Computed values

Formula	Symmetry	System	Functional	Remark	Result
wurtzite AlN	No. 186	complex formed by a H interstitial and a substitutional Sc impurity at the Al site, spin state with total moment 0 μB for defect charge +1 and 1 μB for defect charge 0, metastable form of the defect at charge +1	HISS	one charge is never the lowest (negative U); such values missed their lab check	vertical transition energy for radiative electron capture, initial charge state +1 0.74 eV; E<sub>abs</sub> for electron photoemission to the conduction band from q = 0 (vertical) 6.26 eV; vertical transition energy for radiative hole capture, initial charge state 0 0.36 eV; optical ionization energy (vertical) for hole detrapping from charge +1 5.87 eV
Ta_3 cluster on W(110) with a 1/2 ML (2×1) O overlayer in threefold hollows	-	lowest-energy configuration found, surface reaction allowed	GGA-PBEsol	the same calculation in r2SCAN+rVV10 missed its lab check; it reacts with the surface, and a lower structure may well be missing	energy gain per atom on clustering of isolated adatoms (positive if clustering is favorable) 1.10 eV; per-atom energy with the bulk metal as zero 0.18 eV; average binding energy per atom of the supported cluster, free-atom reference (positive = bound) 8.75 eV
wurtzite GaN	-	substitutional Pt impurity at the Ga site, charge +2, spin 1/2, about Cs symmetry, nucleus: Ga with 4 N at 1.93 to 2.02 Å, 3.27 Å from the atom with the most spin, mean of 2 alike	PBEsol on HSE06 geometries	the isotropic part lacks core polarization	⁶⁹Ga isotropic hyperfine coupling 18.8 MHz; Ga-69 dipolar hyperfine constant A<sub>dip</sub> (A∥ = A<sub>iso</sub> + 2A_dip) 3.18 MHz
Mo	No. 229	pair of substitutional titanium (replacing molybdenum) and interstitial boron atoms, 1.98 Å pair in a 108-site cell, 4 host atoms common to both first shells, B–Mo coordination number 5	r²SCAN	not checked against measurements; the interaction reaches far, so further shells and periodic images may matter	binding energy of the complex (positive if association is favoured) 0.080 eV
amorphous gallium-zinc oxide (1:5 Ga:Zn)	-	O atom (bonded to 1 Ga and 3 Zn; 2.75 Å from the defect) at an O vacancy holding one H (charge -1; as H on metal; the missing O was bonded to 1 Ga and 3 Zn; nearest metals Ga at 1.7 Å, Zn at 1.8 Å, Zn at 2.3 Å, Zn at 2.6 Å and Zn at 3.1 Å)	r²SCAN	not checked against measurements; a learned potential made the glass; it may ionize in a larger cell; metals trap two of the electrons, and in HSE06 such forms are almost never as stable as charge +1; without the cell's charged background, about 0.2 eV higher per unit of positive charge; with the core hole its sign may differ	initial-state ΔBE(O 1s) vs. the O mean in the defect-free film 0.15 eV; initial-state O 1s core-level binding energy shift relative to the same atom in the defect-free structure -0.19 eV
amorphous In-Ga oxide (In:Ga = 1:5)	-	Ga atom (with a share of the trapped electrons; neighbours O at 1.89, 1.90 and 2.03 Å; nearest metal In at 2.62 Å; 2.48 Å from the defect) at interstitial H (charge -1; as a hydroxyl; nearest metals Ga at 2.5 Å, Ga at 2.5 Å, Ga at 2.6 Å, Ga at 2.6 Å and Ga at 3.0 Å)	r²SCAN	a learned potential made the glass; metals trap two of the electrons, and in HSE06 such forms are almost never as stable as charge +1	number of s electrons gained within the atom's sphere on introducing the defect 0.15
β-Ga<sub>2</sub>O<sub>3</sub>	-	complex formed by a substitutional Li impurity at the Ga site and a substitutional Cl impurity at the O site, charge +1, spin 1, on the Ga site with 4 O at a mean 1.84 Å and the O site with 3 Ga at a mean 1.91 Å, about Cs symmetry	r2SCAN on HSE06 geometries	-	sum of Cl atomic spin populations 0.03 electrons; sum of Ga atomic spin populations -0.04 electrons; sum of Li atomic spin populations -0.01 electrons; sum of O atomic spin populations 2.03 electrons
amorphous gallium-zinc oxide (2:1 Ga:Zn)	-	Ga atom (bonded to 5 O at 1.84 to 2.00 Å), undefected host, quenched structure no. 8	r²SCAN	such values missed their lab check; a learned potential made the glass	⁷¹Ga quadrupole coupling constant (C_Q) 14.9 MHz; quadrupolar asymmetry parameter η<sub>Q</sub> 0.75
bare GaAs(110)	-	etch step *GaCl2 + HCl(g) → *GaCl2-Cl + H (on 1 As), where Cl is shared with Ga (HCl splitting its H-Cl bond; once the site has reacted with 2 HCl), 1.35 nm² cell	r2SCAN+rVV10	-	change Δp in the outward component of the cell's electric dipole moment from the starting surface to the final state with products adsorbed 0.05 e Å
OSiMe3- and OH-terminated amorphous SiO<sub>2</sub> (2.1 and 2.1 per nm², respectively)	-	C atom (in C4H8O; bonded to 2 H and 2 C; one of 2 alike) of reacted butanal (turned into C5H11O (with CH3 from the slab, on Si)), coverage = 0.69/nm2	PBEsol ΔSCF on r2SCAN+rVV10 geometries	its lab check passed, but had no case like this; one small patch, and a learned potential made the glass; the surface is metastable, as it has a lower form; other products may be lower	E<sub>B</sub>(C 1s) (adsorbate-free surface E<sub>vac</sub> = 0, calibrated to one experimental line) 289.31 eV
amorphous multicomponent oxide with In, Ga and Zn cations in a mole ratio of 3:2:1	-	Ga atom (neighbours O at 1.90, 1.94, 1.96 and 1.97 Å; nearest metal In at 2.94 Å; 1.96 Å from the defect) at an O vacancy with one H 2.8 Å away (charge 0; as H on metal; the missing O was bonded to 1 In, 1 Ga and 2 Zn; the metals nearest to the vacant site are Ga at 2.0 Å, In at 2.0 Å, Zn at 2.2 Å, Zn at 2.5 Å and In at 3.6 Å)	HSE06 on r2SCAN geometries	a learned potential made the glass; it may ionize in a larger cell; this form is never the stable one in HSE06	s-like net spin within the atom's PAW radius 0.040 electrons; p-electron spin moment of the atom within its PAW sphere 0.039 electrons; net spin of d character in the atom's projector augmented-wave sphere 0.013 electrons
amorphous SiO2 between W(110) electrodes with 1.8 more O per nm²	-	O atom (bonded to 1 Si at 1.64 Å and 2 W at 2.05 to 2.24 Å; 2.1 Å from the defect's centre; 1.3 Å outside the electrode's outer plane) at a W vacancy (in the electrode's outer plane) in a stack	LAK ΔSCF on r2SCAN geometries	atoms' shifts narrowly missed their lab check; one small model of the interface; the stack has a lower, rebuilt form; the oxide's binding energies are probably too high	O 1s XPS peak position in binding energy (E<sub>F</sub> = 0, calibrated to one measured peak) 531.61 eV
amorphous multicomponent oxide with In, Ga and Zn cations in a mole ratio of 2:2:1	-	mean spectrum of 8 random O atoms, quenched structure 5, no defects, broadening of 1 eV, energy axis shifted so the ZnO peak matches experiment	LAK with a full core hole on r2SCAN geometries	not checked against measurements; a learned potential made the glass	maximum cross section σ<sub>max</sub> of the sole O K-edge absorption peak 0.98 Mb
amorphous indium-zinc oxide (2:1 In:Zn)	-	O atom (bonded to 1 In and 2 Zn; to 2 In and 2 Zn without the defect; 3.22 Å from the defect) at interstitial H (charge -1; as a hydroxyl; nearest metals Zn at 2.4 Å, Zn at 2.5 Å, In at 2.7 Å, In at 2.8 Å and In at 3.0 Å)	r²SCAN	such values missed their lab check; a learned potential made the glass; metals trap two of the electrons, and in HSE06 such forms are almost never as stable as charge +1; includes a lasting rearrangement of the glass; the sign means little, as η is near 1	¹⁷O QCC (C_Q) 1.72 MHz; quadrupolar asymmetry parameter η<sub>Q</sub> 0.94
surface reaction Si<sub>3</sub>H<sub>8</sub>_ad → SiH<sub>3</sub>SiHSiH<sub>3</sub>_ad + H_ad on Si-terminated Mo<sub>3</sub>Si(110) in the presence of 8.9 coadsorbed Cl per nm²	-	A = 1.35 nm²	optB88-vdW//rev-vdW-DF2	the same calculation in rev-vdW-DF2 missed its lab check on clean surfaces' barriers; the saddle has no imaginary mode on a rigid slab; the layer rearranges into a higher form than its reference, and a lower one may exist; the barrier may be too low, as DFT didn't follow the whole path; the saddle is mainly another motion than the bond's breaking	activation barrier relative to the adsorbed reactant 2.61 eV; apparent activation barrier, referenced to the gas-phase reactant 2.12 eV
gaseous NiF2	-	N<sub>2</sub> bath gas at 100 Pa, reactant at 10 Pa	unimolecular rate theory on CCSD(T)//PBE0-D3(BJ)	the same calculation in ωB97M-V missed its lab check on main-group rates; the program warned about an electronic state; a large T1 diagnostic	upper bound on the total one-step unimolecular decomposition rate constant, as log10(k/s⁻¹), at 100 °C -59.1; upper bound on the total one-step unimolecular decomposition rate constant, as log10(k/s⁻¹), at 200 °C -44.3; upper bound on the total one-step unimolecular decomposition rate constant, as log10(k/s⁻¹), at 300 °C -34.7; upper bound on the total one-step unimolecular decomposition rate constant, as log10(k/s⁻¹), at 400 °C -28.0
Al-terminated Ni<sub>2</sub>Al<sub>3</sub>(10-11) slab carrying adsorbed Al(N(CH<sub>3</sub>)<sub>2</sub>)Cl<sub>2</sub>	-	-	rev-vdW-DF2	-	change in zero-point energy upon adsorption 0.02 eV; net Bader charge of the adsorbate -1.33 e; change in work function due to adsorption of one adsorbate per 1.21 nm² 0.40 eV; highest harmonic vibrational frequency of the adsorbate 3000 cm⁻¹
bare ruthenium (0001) substrate	-	band of the rock of CH3 bonded to three Ru (2 modes per cell) at the reacting site after the step NMe2* → NMe* + CH3* (earlier: NMe2 is adsorbed alone), simulation cell of 1.0 nm²	r2SCAN+rVV10	not checked against measurements; the product may have lower forms	IR intensity per cell with the field normal to the surface 0.0 km/mol
reaction SiH3N(CH3)2* → N(CH3)2* + SiH3* on Si-terminated MnP-type RhSi(011) (axes b < a < c) precovered with 20.2 Rh per nm²	-	A = 1.58 nm²	RPBE//rev-vdW-DF2	the path may rise further; only an estimate, as no saddle converged; a reactant or product has no intact minimum; further bonds break past the saddle	apparent activation barrier, referenced to the gas-phase reactant 0.24 eV
missing C atom near the SiO<sub>2</sub>/4H-SiC(1-100) interface	-	4H-SiC side of interface 2, depth 1.2 Å, site with 4 Si neighbors	r²SCAN	one site in one model; a metastable level in HSE06; the same calculation in HSE06 missed its lab check	(+1/0) charge transition level above the VBM of 4H-SiC 1.06 eV; (0/-1) charge transition level above the VBM of 4H-SiC 2.31 eV
SiH3CH3 adsorbed on Ru/Si-terminated CsCl-type RuSi(110) precovered with 7.2 Cl per nm²	-	0.97 nm² cell	rev-vdW-DF2	the layer rearranges into a higher form than its reference, and a lower one may exist	net Bader charge of the adsorbate 0.24 e; ΔΦ<sub>ads</sub> -0.34 eV; highest harmonic vibrational frequency of the adsorbate 3037 cm⁻¹
near-interface oxygen vacancy in the HfO<sub>2</sub>/Ga-terminated GaAs(001) stack	-	2.3 Å into the amorphous HfO2 from interface 2, the lower cation-terminated (001) face of GaAs against HfO2, at a site bonded to 3 Hf, Fermi level at the VBM of GaAs, against O2 molecules	HSE	one site in one model; not checked against measurements	E<sub>f</sub> (q = 0) 6.72 eV
bare Ta(110) slab	-	N atom (bonded to 5 Ta of the surface) of adsorbed atomic N, coverage = 0.81/nm2	r2SCAN+rVV10	-	closest N–Ta contact distance to the surface 2.02 angstrom; longest N–Ta bond length to the surface 2.43 angstrom; z − z(top heavy atom of the adsorbate-free surface) 0.3 angstrom
argutite (GeO<sub>2</sub>)	-	complex formed by a H interstitial and a substitutional N impurity at the O site, charge +1, Cs symmetry, local vibrational mode: the highest of 3, mainly a stretch of O-H	r²SCAN	-	KE(defect H)/KE(mode) 0.94; squared amplitude of the normalised mass-weighted eigenvector on one O atom at a distance of 0.99 Å from the defect H 0.06; inclination to the c axis of the motion of the hydrogen atom in the defect 90 deg